electron-attachment-induced fragmentation of vapor-phase Al(CF3)Cl into Al(CF3)⁻ and neutral Cl by PBE0-D3(BJ)//ωB97X-D3(BJ) (remark: not checked against measurements) -> thermodynamic threshold energy at 0 K 2.77 eV
gas-phase dissociative ionization e⁻ + HfEt → Hf⁺ + C2H5 + 2 e⁻ by ωB97M-V//ωB97X-D3(BJ) (remark: not checked against measurements; spin-contaminated; an atom's spin-orbit lowering may be too small) -> thermodynamic threshold energy at 0 K 9.16 eV